Simulation summary

tetragonal Sn4Se5 (I4/m, no. 87)
functional: GGA-PBEsol
elastic tensor component C33: 96.24 GPa
elastic tensor component C44: 10.89 GPa
Poisson's ratio from the Hill-averaged bulk and shear moduli: 0.333
polycrystalline longitudinal elastic wave velocity vl: 3.386 km s⁻¹
S-wave velocity of the polycrystalline material: 1.695 km s⁻¹
elastic-constant Debye temperature TD: 189.3 K

rhombohedral SbAlSe3 (R3m, no. 160)
functional: optB86b-vdW
elastic tensor component C33: 42.18 GPa
elastic tensor component C44: 12.83 GPa
Poisson's ratio from the Hill-averaged bulk and shear moduli: 0.287

hexagonal Ni2Si3 (P63/mmc, no. 194)
functional: GGA-PBEsol
elastic tensor component C33: 353.8 GPa
elastic tensor component C44: 92.33 GPa
Poisson's ratio from the Hill-averaged bulk and shear moduli: 0.330
polycrystalline longitudinal elastic wave velocity vl: 7.063 km s⁻¹
S-wave velocity of the polycrystalline material: 3.559 km s⁻¹
elastic-constant Debye temperature TD: 508.2 K

K2AsF5 (I4mm)
functional: DFT-LDA
elastic tensor component C33: 41.29 GPa
elastic tensor component C44: 10.48 GPa
Poisson's ratio from the Hill-averaged bulk and shear moduli: 0.319
polycrystalline longitudinal elastic wave velocity vl: 3.541 km s⁻¹
S-wave velocity of the polycrystalline material: 1.827 km s⁻¹
elastic-constant Debye temperature TD: 245.2 K